Computed values

r²SCAN on r²SCAN+rVV10 geometries gives a surface Pt atom (bonded to 9 Pt, and to Co of the adsorbate; level with the adsorbate-free surface's top heavy atom) beside the adsorbed product of the step CoCp(CO)2 → Co(C5H5)(CO)* + CO* on clean Pt(111) (at a coverage of 0.94/nm²) (remark: not fully relaxed in its magnetic state; the product may have lower forms) an atoms-in-molecules (AIM) charge on Pt in the ground state of -0.13 e and a final-state Bader charge of Pt, including the core-hole charge of -0.08 e.